Within r2SCAN+rVV10, Li2Ga2Te3Se (Fmm2, no. 42) (remark: doubtful: it includes the strain energy of another functional's geometry) is found to have a mixing enthalpy with respect to P-4m2 LiGaSe2 and P-4m2 LiGaTe2 of 7.660 meV per atom.